Computed values

compound	space group	case	theory	remark	result
interstitial K in amorphous MgAl2O4	-	charge: +1, configurational average over supercells	DFT-r2SCAN	not checked against measurements; a learned potential made the glass; a lower path may be missing	barrier to migrate 10 Å from its lowest site 3.66 eV
the gas-phase ion-pair formation e⁻ + SnEtCl2 → SnCl2⁻ + C2H5⁺ + e⁻	-	-	PBE0-D3(BJ)//ωB97X-D3(BJ)	not checked against measurements	thermochemical threshold energy at 0 K 7.43 eV
HfZrO4	Pc, no. 7	N at the O position (N_O), polar orthorhombic phase, Hf and Zr in alternate (001) planes, charge 0, spin 1/2, on the O site with 2 Hf and 1 Zr at a mean 2.11 Å, about C1 symmetry, nucleus: O with 2 Zr at 2.03 to 2.15 Å and 1 Hf at 2.13 Å, 2.82 Å from the atom with the most spin	r²SCAN on HSE06 geometries	this charge is never the stable one	quadrupole coupling eQVzz/h of ¹⁷O 1.66 MHz; net spin on the atom (in its Voronoi cell) 0.025 electrons
the Al adatom on Al/Y-terminated C15 Al2Y(110)	-	ideal cut, lowest-energy termination	RPBE	the same calculation in r2SCAN missed its lab check on pure metals' adatoms; uses lower magnetic states in which it wasn't relaxed; this ideal face wouldn't be stable in equilibrium	migration barrier (along [-110]) 1.40 eV
gas-phase dissociative electron attachment e⁻ + RhCp(CO)(PH3) → Rh(CO)(PH3) + Cp⁻	-	-	B2GP-PLYP-D3(BJ)//ωB97X-D3(BJ)	not checked against measurements	thermochemical threshold energy at 0 K 2.09 eV
reaction Rh(C2H4)2(Cp)* + O* → Rh(cyclo[CCHCHCHCH])(C2H4)2* + OH* on Rh(111) precovered with 10.2 O per nm²	-	1.57 nm² of surface per periodic cell	harmonic transition-state theory on optB88-vdW//rev-vdW-DF2	the same calculation in rev-vdW-DF2 missed its lab check on clean surfaces' barriers; includes a transfer of charge that depends on the cell, and is probably overstated; may be too fast, as any rise to the separated fragments isn't counted	log10 of the forward rate constant in s⁻¹ (200 °C, per site at unit coverages) 1.1; log10 of the forward rate constant in s⁻¹ (300 °C, per site at unit coverages) 3.1; log10 of the forward rate constant in s⁻¹ (400 °C, per site at unit coverages) 4.6
dissociation of SiI2OC(CH3)(CHC(CH3)(O))* into acac* and SiI2* on Si-terminated IrSi(011) (b < a < c setting)	-	acac: acetylacetonate	harmonic transition-state theory on rev-vdW-DF2	this method missed its lab check on barriers	log10 of the forward rate constant in s⁻¹ (200 °C) 2.4; log10 of the forward rate constant in s⁻¹ (300 °C) 4.6; log10 of the forward rate constant in s⁻¹ (400 °C) 6.1; log10 of the backward rate constant in s⁻¹ (300 °C, per site at unit coverages) 5.3
wurtzite AlN	P63mc	C on N's site, charge 0, spin 1/2, about Cs symmetry, nucleus: Al with 3 N at 1.89 Å and 1 C at 1.93 Å, 1.93 Å from the atom with the most spin	r²SCAN on HSE06 geometries	-	quadrupole coupling eQVzz/h of ²⁷Al -5.12 MHz; net spin on the atom (in its Voronoi cell) 0.001 electrons
surface step Al(C2H5)2* + ScBr3* → Al(C2H5)2Br* + ScBr2* on the Al/Sc-terminated (111) face of Al3Sc	-	-	harmonic transition-state theory on rev-vdW-DF2	this method missed its lab check on barriers	log10 of the forward rate constant in s⁻¹ (200 °C, per site at unit coverages) -0.8; log10 of the forward rate constant in s⁻¹ (300 °C, per site at unit coverages) 1.5; log10 of the forward rate constant in s⁻¹ (400 °C, per site at unit coverages) 3.1; log10 of the backward rate constant in s⁻¹ (300 °C, per site at unit coverages) 8.3
*SiCl2F → *SiClF + *Cl on the Co/Si-terminated CoSi(100) facet	-	-	harmonic transition-state theory on r²SCAN+rVV10//rev-vdW-DF2	the same calculation in rev-vdW-DF2 missed its lab check on barriers; the slab's lower magnetic state isn't used	log10 of the forward rate constant in s⁻¹ (200 °C) 11.6; log10 of the forward rate constant in s⁻¹ (300 °C) 11.8; log10 of the forward rate constant in s⁻¹ (400 °C) 12.0; log10 of the backward rate constant in s⁻¹ (300 °C, per site at unit coverages) 12.1
low-density a-InGaZnO4 (ρ = 4.75 g/cm³)	-	O atom (bonded to 2 In and 2 Zn; 3.46 Å from the defect) at interstitial H (charge +1; as a hydroxyl; nearest metals Zn at 2.4 Å, Ga at 2.5 Å, Ga at 2.6 Å, In at 2.8 Å and In at 3.0 Å)	LAK on r²SCAN geometries	such values missed their lab check; a learned potential made the glass; includes a lasting rearrangement of the glass	quadrupole coupling C_Q of ¹⁷O 2.06 MHz
hexagonal wurtzite AlN with a cation-site Hf fraction of 8.33% and an anion-site C fraction of 8.33%	-	σ = 0, monodomain, single SQS configuration, Al44Hf4C4N44	r²SCAN+rVV10	-	clamped-ion piezoelectric constant e33 -0.38 C/m²; internal-strain part of the piezoelectric constant e33 2.55 C/m²; clamped-ion elastic constant C33 444 GPa
the gas-phase dissociative electron attachment e⁻ + tBuCOOH → (CH3)3CCO2 + H⁻	-	parent molecule: pivalic acid	ωB97M-V//ωB97X-D3(BJ)	not checked against measurements	thermochemical threshold energy at 0 K 3.89 eV
a-SiO2 (4.1 OH/nm²)	-	reaction O-H* + Ru(EtCp)2 → O-Ru(EtCp)* + EtCpH (Ru(EtCp)2 = bis(ethylcyclopentadienyl)ruthenium) at a full inhibitor layer of HCOOH (bound by HCOOH + OH* → CHO2* + H2O; 4.1 per nm²), less one molecule per cell,, cell footprint 1.45 nm²	optB88-vdW//r²SCAN+rVV10	not checked against measurements; one patch of a glass that a learned potential made; the slab has a lower form	reaction energy (from the separated reactants to the adsorbed products) 0.92 eV; reaction energy (from the separated reactants to the separated products) 1.33 eV
Cu	Fm-3m	Re on Cu's site at the intrinsic stacking fault on (111)	DFT-r2SCAN	this method missed its lab check	change in the fault energy per 1% of sites (estimated for a dilute random solution) 3.3 mJ/m²
amorphous indium-zinc oxide (1:3 In:Zn)	-	Zn atom (bonded to 4 O; 2.79 Å from the defect) at interstitial H (charge -1; as H on metal; nearest metals Zn at 1.6 Å, Zn at 1.7 Å, Zn at 2.6 Å, Zn at 2.6 Å and Zn at 2.8 Å)	LAK on r²SCAN geometries	such values missed their lab check; a learned potential made the glass; usually not the lowest form at this charge; includes a lasting rearrangement of the glass	quadrupole coupling C_Q of ⁶⁷Zn 19.6 MHz
gas-phase dissociation CoCp(CO)(NH3)⁺ → Co(CO)(NH3) + Cp⁺	-	-	ωB97M-V//ωB97X-D3(BJ)	not checked against measurements; the double hybrid and the other functionals disagree	dissociation energy at 0 K 5.38 eV
the gas-phase abstraction ZrF4 + CH3 → ZrF3 + CH3F	-	-	transition-state theory with Eckart tunneling on r²SCAN-D4//ωB97X-D3(BJ)	not checked against measurements	log10 of the rate constant in cm³ molecule⁻¹ s⁻¹ (100 °C, high-pressure limit) -37.7; log10 of the rate constant in cm³ molecule⁻¹ s⁻¹ (200 °C, high-pressure limit) -32.1; log10 of the rate constant in cm³ molecule⁻¹ s⁻¹ (300 °C, high-pressure limit) -28.5; log10 of the rate constant in cm³ molecule⁻¹ s⁻¹ (400 °C, high-pressure limit) -26.0
gas-phase oxidative addition Ru(PhEt) + Si2H6 → Ru(PhEt)(SiH3)2	-	PhEt: ethylbenzene	ωB97M-V//ωB97X-D3(BJ) (ωB97X-V for some structures)	this method missed its lab check on transition metals' reaction enthalpies; a species has a lower, rearranged form; the bond is only partly broken in the product; a species is a high-lying triplet, not what would really form	reaction enthalpy at 298 K -167.3 kJ/mol; Gibbs energy of reaction at 100 °C and 1 bar -105.6 kJ/mol; Gibbs energy of reaction at 200 °C and 1 bar -88.5 kJ/mol; Gibbs energy of reaction at 300 °C and 1 bar -71.4 kJ/mol; Gibbs energy of reaction at 400 °C and 1 bar -54.4 kJ/mol
amorphous Si3N4 with 4.3 NH2 and 4.3 NH per nm²	-	etch step (*N)3SiF + HF(g) → (*N)2SiF2 + *NH (HF breaking the Si-N back bond), at the Si that starts bonded to F at 1.60, N at 1.73, N at 1.76 and N at 1.78 Å, whose 1.78 Å bond breaks, 1.16 nm² cell	r²SCAN+rVV10	not checked against measurements; its edge-sharing tetrahedra may be unusually reactive; one patch of a glass that a learned potential made; one site of one small amorphous model; the surface is metastable, as it has a lower form	reaction energy (from the separated reactants to the product) -2.08 eV
CCHCHCHC(ads) → CHCHC(ads) + CHC(ads) on TaSi2(10-12) with Si termination	-	-	RPBE//rev-vdW-DF2	the surface itself rearranges	activation barrier from the adsorbed reactant 0.92 eV
amorphous InGaZnO_x (In/Ga/Zn molar ratio 2/1/2)	-	O atom (neighbours In at 2.05 Å (which has 6 O), In at 2.14 Å (5 O), In at 2.17 Å (4 O); 2.58 Å from the defect) at an O vacancy holding two H (charge 0; as two H on metals; the missing O was bonded to 2 In and 2 Zn; nearest metals In at 2.2 Å, In at 2.2 Å, Zn at 2.6 Å, Zn at 3.1 Å and In at 3.7 Å)	DFT-r2SCAN	such values missed their lab check; a learned potential made the glass; the sign means little, as η is near 1	quadrupole coupling C_Q of ¹⁷O 3.69 MHz; field-gradient asymmetry η 0.86
Ta2N	P-3m1, no. 164	random substitution of nitrogen by sulfur, N-site fraction 36%, overall site fraction 12.1/100, no phonons, direction-averaged	r²SCAN + Kubo-Greenwood on PBEsol geometries	not checked against measurements	residual resistivity 69.5 μΩ cm; residual resistivity per defect concentration 5.7 μΩ cm per % of sites
wurtzite GaN	P63mc, no. 186	Mn at the Ga position (Mn_Ga), total magnetic moment 3 μB for q = +1 and 4 μB for q = 0	DFT-HSE06	from an extrapolated curve; such barriers missed their lab check, and real ones can be far lower	classical capture barrier from the configuration-coordinate curves (electron capture at charge +1) 0.99 eV; classical capture barrier from the configuration-coordinate curves (hole capture at charge 0) 0.04 eV
H-occupied O vacancy in amorphous In-Ga oxide with In:Ga = 1:5	-	-	DFT-r2SCAN	a learned potential made the glass; not checked against measurements; leaves out levels buried in the valence band; some of its traps are shallow in r2SCAN, and may ionise in a larger cell	standard deviation over sites of the filled Kohn-Sham defect level (charge -1) 0.34 eV
amorphous InGaZnO_x (In/Ga/Zn molar ratio 2/1/3)	-	In atom (neighbours O at 2.06, 2.09, 2.11, 2.13 and 2.17 Å; nearest metal Ga at 2.86 Å; 4.71 Å from the defect) at an O vacancy holding one H (charge 0; as H on metal; the missing O was bonded to 1 In and 3 Zn; nearest metals Zn at 1.9 Å, Zn at 2.2 Å, In at 2.2 Å, Zn at 2.4 Å and Zn at 3.2 Å)	LAK on r²SCAN geometries	not checked against measurements; a learned potential made the glass; it may ionize in a larger cell; the isotropic part lacks core polarization; this form is never the stable one in HSE06	isotropic ¹¹⁵In hyperfine coupling 102 MHz; principal ¹¹⁵In hyperfine value (smallest in size) 98.0 MHz; principal ¹¹⁵In hyperfine value (middle in size) 98.0 MHz; principal ¹¹⁵In hyperfine value (largest in size) 110 MHz
gaseous ScH(vinyl)2	-	name: hydridodivinylscandium	ωB97X-D3(BJ)	-	Sc-H distance (center to ligand) 1.840 Å; Sc-C distance (center to ligand) 2.132 Å; C-Sc-C angle 122 degrees; C-Sc-H angle 119 degrees
NiSi(010) (clean surface, Pnma indexing, b = shortest axis)	-	O atom (bonded to 2 Si of the surface) of reacted RuO4 (split into O3Ru (on Ni and Si) and O (on Si)), surface coverage 0.89 nm⁻²	r²SCAN ΔSCF on r²SCAN+rVV10 geometries	not checked against measurements; the thin slab distorts; the surface is metastable, as it has a lower form; other products may be lower	core-level O 1s binding-energy shift (relative to O bonded to Ru in gaseous RuO4, after adding the adsorbate-free surface's work function) -4.03 eV; initial-state part of the O 1s shift (relative to O bonded to Ru in gaseous RuO4, after adding the adsorbate-free surface's work function) -2.09 eV; final-state (screening) part of the O 1s shift (relative to O bonded to Ru in gaseous RuO4, after adding the adsorbate-free surface's work function) -1.94 eV
the aqueous cleavage of the Si-O bond of SiH2(OH)-OSiH3 (a cluster model of hydrogen silsesquioxane) by water	-	3 further explicit waters, in pure water, associative path	ωB97M-V/SMD//B3LYP-D4	this method missed its lab check	electronic energy of the reactant complex relative to the separated reactants -29.0 kJ/mol; electronic energy of the first transition state relative to the separated reactants (Si-O forms and 2 H transfers) 38.3 kJ/mol; electronic energy of the intermediate relative to the separated reactants (adduct) 23.3 kJ/mol; electronic energy of the second transition state relative to the separated reactants (Si-O breaks and H transfer) 24.3 kJ/mol; electronic energy of the product complex relative to the separated reactants -25.4 kJ/mol
amorphous InGaZnO_x (In/Ga/Zn molar ratio 1/3/2)	-	O atom (bonded to 3 Ga and 1 Zn; to 3 Ga without the defect; 2.60 Å from the defect) at an O vacancy holding two H (charge 0; as two H on metals; the missing O was bonded to 1 Ga and 3 Zn; nearest metals Ga at 1.8 Å, Zn at 2.0 Å, Zn at 2.2 Å, Zn at 2.2 Å and Ga at 3.0 Å)	DFT-r2SCAN	not checked against measurements; a learned potential made the glass; with the core hole its sign may differ	initial-state O 1s binding-energy shift (relative to its element's mean in the defect-free film) 0.27 eV; initial-state O 1s binding-energy shift (relative to the same atom without the defect) -0.27 eV
otherwise H-saturated Ge(110)	-	reaction H2Se(g) → SeH* + H* (dissociative adsorption) at two bonded surface atoms (bare Ge and bare Ge), cell cross-section 1.36 nm² parallel to the surface	r²SCAN+rVV10	-	Se-Ge distance at the transition state (a bond that the reaction forms) 2.57 Å; H-Ge distance at the transition state (a bond that the reaction forms) 2.01 Å; Se-H distance at the transition state (a bond that the reaction breaks) 1.68 Å; lower bound on the transition state's imaginary frequency 460 cm-1
CuAl2	I4/mcm, no. 140	Co at the Cu position (Co_Cu)	r²SCAN + defect scattering theory	not checked against measurements	residual resistivity in the dilute limit (averaged over directions) 3.24 μΩ cm per at.%; residual resistivity in the dilute limit (along a) 3.12 μΩ cm per at.%; residual resistivity in the dilute limit (along c) 3.49 μΩ cm per at.%